DFT results

Q: What does r2SCAN meta-GGA give for tetragonal Ca4AgAu3 (I4/mmm)?
A: The occupation n_4d per Ag atom is 9.9, the occupied Ag 4d band centre relative to EF is -5.16 eV, the occupation n_5d per Au atom is 9.8 and the occupied Au 5d band centre relative to EF is -4.72 eV.

Task: estimate the r2SCAN meta-GGA result for monoclinic Y6O5F8 (P21/c).
Answer: mean Bader atomic volume of yttrium 12.2 Å^3, mean Bader atomic volume of oxygen 14.1 Å^3 and mean Bader atomic volume of fluorine 13.1 Å^3

Task: estimate the r2SCAN meta-GGA result for cubic CuCr4TiSe8 (F-43m).
Answer: μ0M 0.52 T and spin polarization P at the Fermi energy 100 %

Task: estimate the r2SCAN+rVV10 result for monoclinic Y4Bi2AsSe (P2/m).
Answer: first-neighbor distance r(Y–As) 2.92 Å, first-neighbor distance r(Y–Se) 2.97 Å and first-neighbor distance r(Y–Bi) 3.07 Å

Task: estimate the r2SCAN with spin–orbit coupling result for monoclinic C12H15N3S2 (Cc).
Answer: VB spin splitting 0.00 meV and spin splitting of the conduction band 0.00 meV

Q: What does r2SCAN+rVV10 give for Ag3TiTe4 (P-43m)?
A: The wavelength of the reflectance dip is 460 nm and the dip reflectance is 21 %.

Task: estimate the r2SCAN meta-GGA result for hexagonal Cs2C2 (P-62m).
Answer: ρ 3.77 g/cm3

Q: What does GW (G₀W₀@HSE06) give for tetragonal Ba2CrMoO6 (I4/mmm)?
A: The calculated smallest direct band-gap energy Eg,dir is 1.63 eV, the calculated Eg^SOC is 1.61 eV, the quasi-particle pole strength at the valence band top is 0.77 and the quasiparticle renormalization factor Z at the CBM is 0.78.

Task: estimate the r2SCAN meta-GGA result for monoclinic Sr2Ni2ZrS5 (C2/m).
Answer: single-crystal elastic constant C44 30.3 GPa, single-crystal elastic constant C55 29.6 GPa, single-crystal elastic constant C66 49.1 GPa, single-crystal elastic constant C15 -0.3 GPa, single-crystal elastic constant C25 -4.2 GPa and single-crystal elastic constant C35 -6.8 GPa

Q: What does r2SCAN meta-GGA give for monoclinic La5Pd2Au5 (C2/m)?
A: The ρλ product along the least favorable axis is 35.4 ×10⁻¹⁶ Ω m².

Task: estimate the r2SCAN meta-GGA result for tetragonal ScCoNiSi2 (I-4m2).
Answer: wavelength of the reflectance dip 520 nm and dip reflectance 37 %

Q: What does r2SCAN shifted to the HSE06 gap give for tetragonal Ce3Ti2N6 (I4/mmm)?
A: The calculated absorption threshold measured from the band-gap energy is 0.00 eV, the optical absorption edge at 10 μm⁻¹ (direct transitions only) is 1.38 eV, the optical absorption coefficient for vertical transitions at a wavelength of 589 nm is 3.4 per μm and the η_max of an ideal 0.5 μm thick solar cell (direct transitions only) is 32.8 %.

Q: What does r2SCAN meta-GGA give for triclinic RuAs3 (P-1)?
A: The first-neighbor distance r(Ru–As) is 2.40 Å and the smallest arsenic–arsenic separation d_min is 2.41 Å.

Q: What does r2SCAN meta-GGA give for orthorhombic ScWFe (Imma)?
A: The single-crystal elastic constant C44 is 69.6 GPa, the single-crystal elastic constant C55 is 69.3 GPa and the single-crystal elastic constant C66 is 60.7 GPa.

Q: What does r2SCAN meta-GGA give for hexagonal NaCaYH6 (P-6)?
A: The single-crystal elastic constant C11 is 89.2 GPa, the single-crystal elastic constant C12 is 25.2 GPa, the single-crystal elastic constant C13 is 21.9 GPa, the single-crystal elastic constant C33 is 132 GPa and the single-crystal elastic constant C44 is 39.4 GPa.

Task: estimate the r2SCAN+U result for monoclinic V6(P3O10)(P2O7)2 (P21/m).
Answer: volume per atom 11.7 Å3/atom

Q: What does r2SCAN meta-GGA give for orthorhombic Ca4PdGa3 (Pmm2)?
A: The reflectivity for light of wavelength 450 nm is 51 %, the reflectivity for light of wavelength 550 nm is 59 %, the reflectivity for light of wavelength 633 nm is 59 % and the reflectivity for light of wavelength 650 nm is 59 %.

Task: estimate the r2SCAN meta-GGA result for monoclinic Li4AlRuO6 (C2).
Answer: hull distance 0.0 meV per atom, cohesive energy 4.97 eV per atom and ρ 4.09 g/cm3

Q: What does r2SCAN meta-GGA give for monoclinic YPd2Zn2 (P21/m)?
A: The optical absorption per unit volume of a small spherical particle in water between 400 and 700 nm is 25 μm²/μm³ and the optical absorption per unit volume of a small spherical particle in water between 700 and 1350 nm is 5.1 μm²/μm³.

Task: estimate the r2SCAN+U result for rhombohedral Bi2MnTiO6 (R3).
Answer: bulk-to-shear modulus ratio 3.54, speed of longitudinal sound waves 4.08 km s⁻¹, transverse sound velocity 1.85 km s⁻¹, average sound velocity 2.08 km s⁻¹, θ_Debye 263 K and κ_min 0.78 W/m·K

Task: estimate the r2SCAN meta-GGA result for monoclinic Ba3In2Sn2 (C2/m).
Answer: average Ba Bader charge 1.22 e, average In Bader charge -0.65 e and average Sn Bader charge -1.18 e

Q: What does r2SCAN meta-GGA give for cubic Y11Mn12C18 (I-43m)?
A: The main component Vzz of the EFG tensor at Mn is 5.01 ×10²¹ V/m², the Mn quadrupolar asymmetry parameter ηQ is 0.64, the magnitude of CQ(Mn) is 40.0 MHz and the highest pure quadrupole resonance frequency of manganese is 11.2 MHz.

Task: estimate the r2SCAN meta-GGA result for triclinic RaSrAmSbO6 (P-1).
Answer: hull distance 28 meV per atom, cohesive energy 5.19 eV per atom, ρ 8.29 g/cm3 and formation energy with SOC -2.689 eV per atom

Q: What does r2SCAN+rVV10 give for monoclinic SnGeSe3 (P21/c)?
A: The volume per atom is 27.5 Å3/atom.

Q: What does r2SCAN meta-GGA give for rhombohedral K2Pt3PuO12 (R-3m)?
A: The enthalpy of formation is -1.21 eV per atom.

Task: estimate the r2SCAN+rVV10 result for tetragonal Ag2AuSnSe4 (I-42m).
Answer: DOS(EF) (with SOC) 0.58 per eV per atom

Task: estimate the r2SCAN meta-GGA result for monoclinic Sr3Ag2Sn4 (C2/m).
Answer: ρλ product along the least favorable axis 46.6 ×10⁻¹⁶ Ω m²

Q: What does r2SCAN meta-GGA give for orthorhombic TiRuPtCu (Pmmm)?
A: The DOS at the Fermi level is 0.69 per eV per atom.

Task: estimate the r2SCAN+U+rVV10 result for trigonal TiVBr6 (P-31m).
Answer: mean Bader atomic volume of titanium 9.1 Å^3, mean Bader atomic volume of vanadium 11.2 Å^3 and mean Bader atomic volume of bromine 34.5 Å^3

Task: estimate the r2SCAN shifted to the HSE06 gap result for CaAg(SeO3)2 (C2/c).
Answer: refractive index n (λ → ∞) 2.02, optical dielectric constant 4.09, n(589 nm) 2.13, long-wavelength birefringence 0.200, optical anisotropy Δn (589 nm) 0.583 and optical absorption edge at 1 μm⁻¹ (direct transitions only) 2.03 eV

Q: What does r2SCAN meta-GGA give for CaPd2In2 (P21/m)?
A: The Fermi-level DOS projected onto Ca 3d orbitals (per eV per Ca atom) is 0.31, the Fermi-level DOS projected onto Pd 4d orbitals (per eV per Pd atom) is 0.21, the Fermi-level DOS projected onto In 5s orbitals (per eV per In atom) is 0.077 and the Fermi-level DOS projected onto In 5p orbitals (per eV per In atom) is 0.55.

Q: What does r2SCAN meta-GGA give for CaNiAs2 (P4/nmm)?
A: The width of the hyperbolic region is 0.32 eV and the ⟨ε2^inter⟩ (800–2500 nm) is 28.